Task: estimate the r²SCAN+rVV10 result for a polar o-phase (Pca21) HfO2 (011) film with 8 layers of metal ions and vacuum on both sides (polar axis: c, substitution: 3 O → 2 N, substitutions per face per cell: 1, cell area: 37 Å²) (remark: not checked against measurements; includes the effect of the field from its faces' net charge).
Answer: surface excess stress per side of the slab, parallel to the 5.22 Å cell axis (negative if compressive) -1.49 N/m, half the slab's total excess 2D stress perpendicular to the 5.22 Å lattice vector (tensile positive) 4.19 N/m and magnitude of the shear component of the excess stress per face along the 5.22 Å axis 1.15 N/m